LDA run on Ti2Bi in I4/mmm, Pb substituting for Bi, 1 in 10 (remark: doubtful: it includes the strain energy of another functional's geometry) finished: substitution energy E_sub = 0.41 eV
r2SCAN run on tetragonal Hg₂CdMgSe₄ in No. 121, Ag replacing Cd, 1 in 4 finished: substitution energy E_sub = 1.98 eV
r2SCAN+SOC run on tetragonal In₆Ni in No. 123, Cd replacing In (site 3 of 3), 1 in 24 (remark: doubtful: it includes the strain energy of another functional's geometry) finished: substitution energy E_sub = 0.06 eV
HSE06 run on hexagonal ZrTe in No. 187, Sc replacing Zr, 1 in 18 finished: substitution energy E_sub = -0.38 eV
MS-B86bl run on Hf3TaN4 in Pmm2, Zr substituting for Hf (site 2 of 3), 1 in 12 (remark: doubtful: it includes the strain energy of another functional's geometry) finished: substitution energy E_sub = -0.06 eV
PET-OMat-S (machine-learned potential) run on triclinic BiLa₆As₃Te₂ in No. 2, Lu replacing La (next to 3 As, 2 Bi and 1 Te), 1 in 18 finished: substitution energy E_sub = 0.66 eV
MACE-MPA-0 (machine-learned potential) run on monoclinic Bi₂SnBa₂ in No. 9, Sr replacing Ba (7-fold site), 1 in 12 finished: substitution energy E_sub = 0.19 eV
r2SCAN run on cubic SnV₆Ge in No. 200, Ga replacing Sn, 1 in 4 finished: substitution energy E_sub = -0.60 eV
PBEsol run on cubic OsAcRb₂O₆ in No. 225, Ba replacing Rb, 1 in 8 finished: substitution energy E_sub = -2.69 eV
r2SCAN+D3(BJ)-ATM run on orthorhombic Ti₃S in No. 63, Cl replacing S, 1 in 6 finished: substitution energy E_sub = 2.45 eV
PBEsol run on orthorhombic Sc₃Se₂ in No. 62, W replacing Sc (site 2 of 3), 1 in 24 finished: substitution energy E_sub = 3.23 eV
r2SCAN run on monoclinic HgSn₂Pb₃Te₆ in No. 6, Al replacing Pb (site 2 of 3), 1 in 6 finished: substitution energy E_sub = 0.45 eV
vdW-DF2 run on monoclinic Al₄Mo in No. 8, Pt replacing Al (site 4 of 7), 1 in 24 (remark: doubtful: this method may have relaxed the cell to another structure than the given one) finished: substitution energy E_sub = -1.10 eV
PET-OMat-S (machine-learned potential) run on hexagonal Nb₅Si₃, Na replacing Nb (8-fold site), 1 in 20 finished: substitution energy E_sub = 2.71 eV
BEEF-vdW run on 2H-NbSe₂, Bi replacing Se, 1 in 36 (remark: doubtful: it includes the strain energy of another functional's geometry) finished: substitution energy E_sub = 1.67 eV
PBEsol run on tetragonal InIrY₂ in No. 123, Hg replacing In, 1 in 8 finished: substitution energy E_sub = -0.05 eV
SevenNet-0 (machine-learned potential) run on HfSe3 in P21/m, Ru substituting for Se (site 3 of 3), 1 in 24 (remark: doubtful: it includes the strain energy of another functional's geometry) finished: substitution energy E_sub = 2.99 eV
r2SCAN run on orthorhombic perovskite MnLaO₃, Cd replacing Mn, 1 in 8 (remark: doubtful) finished: substitution energy E_sub = 2.57 eV
PBEsol run on double perovskite EuBa₂SbO₆, La replacing Ba, 1 in 8 finished: substitution energy E_sub = -0.89 eV
PET-MAD-S 1.6 (machine-learned potential) run on B2PSb in R3m, Ge substituting for P (site 2 of 2), 1 in 18 finished: substitution energy E_sub = 1.29 eV
rVV10 run on triclinic Sn₃HfS₄Se₄ in No. 1, Te replacing S (site 1 of 3), 1 in 12 finished: substitution energy E_sub = 1.08 eV
r2SCAN run on orthorhombic Pb₃O₄ in No. 55, Lu replacing Pb (site 2 of 2), 1 in 12 finished: substitution energy E_sub = -4.43 eV
r2SCAN run on tetragonal Al₂AuZr₂ in No. 127, Pt replacing Au, 1 in 8 finished: substitution energy E_sub = -1.15 eV
r2SCAN run on orthorhombic Ga₃NiPt₄Y₂ in No. 21, Al replacing Ga (8-fold site), 1 in 9 finished: substitution energy E_sub = -0.40 eV